Crystal & Symmetry & Theory & Heat of formation [eV/atom] \\
\hline
NbBO$_4$ & I$\bar{4}$ & r²SCAN & -2.6 \\
Rh2Pd13 & P-3m1 & GGA-PBEsol & 0.0 \\
Ge$_2$Sb$_2$Se$_5$ & P$\bar{3}$m1 & r2SCAN+rVV10 & -0.2 \\
AuO$_2$ & P4$_2$/mnm & r²SCAN & 0.1 \\